Q: What does BEEF-vdW give for a slab model of the (10-10) surface of Fe6Co5Ni (about 10 Å thick ({211} on the underlying cubic axes), with Ru for the outermost Fe) (remark: doubtful: the cells may differ in a second way, such as a distortion that only some of them made, so their differences needn't come from the stated change)?
A: The net spin moment is 2.0 μB per atom.

Task: estimate the HSE06 result for Co2VSiGe (Cmcm) (remark: doubtful: the cells may be in different spin or electronic states, so their differences needn't come from the stated change).
Answer: net spin moment 0.7 μB per atom

Q: What does PBEsol give for a (001)-oriented Eu5Pd2 surface (C2/c, #15) (11.4 Å film)?
A: The net spin moment is 5.1 μB per atom.

Task: estimate the HSE06 result for the (11-20) surface of RuCo2Ag (P3m1) (3.9 Å film).
Answer: net spin moment 1.5 μB per atom

Q: What does LDA give for a (001)-oriented CrNi4 surface (I4/m, #87) (6.9 Å film)?
A: The net spin moment is 0.3 μB per atom.

Q: What does BEEF-vdW give for a (110)-oriented Ir2CoZn surface (P4mm, #99) (5.7 Å film)?
A: The net spin moment is 0.5 μB per atom.

Task: estimate the PBEsol result for the (100) facet of UOS (uranium(IV) oxysulfide) (P4/nmm, #129) (7.5 Å film).
Answer: net spin moment 0.7 μB per atom

Q: What does r²SCAN give for a (110)-oriented Ti4Fe5Al surface (P4/mmm, #123) (4.1 Å film) (remark: doubtful)?
A: The net spin moment is 0.5 μB per atom.

Task: estimate the r²SCAN result for CrFe3Ir4 (I4/mmm, #139) (remark: doubtful).
Answer: net spin moment 0.8 μB per atom

Task: estimate the r²SCAN+SOC result for a (001)-oriented scheelite-type europium(II) molybdate surface (5.8 Å film).
Answer: net spin moment 1.2 μB per atom

Task: estimate the HSEsol result for a (100)-oriented CaMnF6 surface (C2/m, #12) (7.8 Å film).
Answer: net spin moment 0.4 μB per atom

Task: estimate the r²SCAN result for a (111) film of Cr2Pt6B (about 14 Å thick (on the ordered crystal's own axes), with W for the outermost Cr).
Answer: net spin moment 0.6 μB per atom